Simulation summary

Q: What does r²SCAN+rVV10 give for hexagonal H6K2Zr [P-62m, No. 189]?
A: The net magnetic moment μ is 0.0 μ_B/atom.

Q: What does HSE06 give for SO2 [Aea2]?
A: The calculated minimum direct band gap is 4.87 eV.

Task: estimate the r2SCAN result for triclinic B3O6Y [P1, No. 1].
Answer: ion-clamped dielectric constant 2.75, lowest optical phonon frequency ω_opt(Γ) 126 cm-1 and highest Γ-point phonon frequency including LO–TO splitting 1550 cm-1

Task: estimate the r²SCAN+U result for Li2BiCo3O8 [R-3m].
Answer: crystallographic density Dx 6.18 g cm⁻³ and energy above the lowest-energy combination of other phases 22 meV per atom

Q: What does r2SCAN give for monoclinic Hg4Mg6P10Sr5 [C2/m, No. 12]?
A: The average electron effective mass is 0.34 m0.

Q: What does r2SCAN give for SrMg6P2 [P4/mmm]?
A: The crystallographic density Dx is 2.43 g cm⁻³, the cohesion energy is 2.53 eV atom⁻¹ and the density of states at the Fermi energy is 0.328 per eV per atom.

Q: What does r²SCAN+rVV10 give for SiCH2Cl2 [Cc]?
A: The net magnetic moment μ is 0.0 μ_B/atom.

Q: What does r²SCAN+rVV10 give for orthorhombic As2GeK2 [Ibam, No. 72]?
A: The E_form is -0.5 eV atom⁻¹.

Q: What does r2SCAN give for orthorhombic PbSe [Cmcm, No. 63]?
A: The E_form is -0.6 eV atom⁻¹.
When PbSe (cubic, Fm-3m) is measured, the formation enthalpy is -103 kJ/mol.

Q: What does r2SCAN give for orthorhombic BNTi2 [Cmcm, No. 63]?
A: The atomic volume is 10 A^3/atom.

Task: estimate the HSE06 result for AgCd(NO2)3 [R3].
Answer: calculated minimum direct band gap 4.43 eV

Q: What does r2SCAN give for hexagonal GaO3Rh [P63/mmc, No. 194] (temperature: 300)?
A: The lattice thermal conductivity along the most conductive direction at 300 K (BTE, r2SCAN) is 78.60 W/(m·K), the average lattice thermal conductivity κL at 300 K without isotope scattering (Boltzmann transport equation, r2SCAN) is 67.70 W/(m·K), the 4ph scattering rate Γ_4ph normalised by the total rate for heat-carrying modes at 300 K (BTE with r2SCAN force constants) is 6 % and the r2SCAN BTE mean free path Λ50 at 50% thermal conductivity accumulation at 300 K is 174.2 nm.

Q: What does HSE06 give for rhombohedral B2Ba3S6 [R-3c, No. 167]?
A: The calculated minimum direct band gap is 3.98 eV.

Q: What does an independent-particle absorption spectrum (r²SCAN, shifted to HSE06's gap) give for Li3Cu2In5O10 [R-3m]?
A: The ε∞ (IPA) is 3.87, the independent-particle birefringence Δn in the long-wavelength limit is 0.108, the index of refraction n(λ → ∞) at the independent-particle level is 1.97, the polarization anisotropy of the absorption onset is 0.68 eV and the calculated energy of the absorption threshold above the fundamental gap is 2.71 eV.

Q: What does r2SCAN give for orthorhombic C3Hf2U [Immm, No. 71]?
A: The maximum local moment m_max is 0.55 μB, the magnetization is 0.00 T, the Fermi-level spin polarization magnitude is 0.0 % and the energy gain of the FM state over the most stable alternative spin configuration is -9 meV per magnetic atom.

Task: estimate the HSE06 with spin-orbit coupling result for orthorhombic AsBiCaSrZn [Ima2, No. 46].
Answer: fraction of the CBM spin texture along a single axis (HSE06) 97 %, HSE06 spin splitting at the conduction band minimum 3 meV, HSE06 band gap including spin-orbit coupling 0.30 eV, uniaxial share of the spin texture around the valence band maximum, calculated with HSE06 75 %, VBM spin splitting (HSE06) 12 meV and HSE06 conduction-band-edge Rashba constant 0.13 eV Å